Cr6CN2 (P-31m) | DFT-r2SCAN | formation energy: -0.29 eV/atom
ordered Hg<sub>0.2</sub>Cd<sub>0.8</sub>S (R3m) | DFT-r2SCAN | formation energy: -0.69 eV/atom
Ag<sub>2</sub>BaGeS<sub>4</sub> (I-42m) | r²SCAN+rVV10 | formation energy: -0.93 eV/atom
Bi<sub>2</sub>AuPd<sub>8</sub> (C2/m) | r²SCAN+rVV10 | formation energy: -0.19 eV/atom